crystal, symmetry, method, quasiparticle renormalization factor Z at the VBM, quasiparticle weight at the conduction band minimum
Cu2HgGeSeS3, Cm, GW (G₀W₀@HSE06), 0.74, 0.79
SrAgP (strontium silver phosphide), "P6_3/mmc, #194", GW (G₀W₀@r2SCAN), 0.76, 0.78
Cu2HgSiSeS3, "Cm, #8", GW (G₀W₀@r2SCAN), 0.70, 0.76
SrLaCoO4 (strontium lanthanum cobalt oxide), "I4mm, #107", GW (G₀W₀@r2SCAN), 0.67, 0.69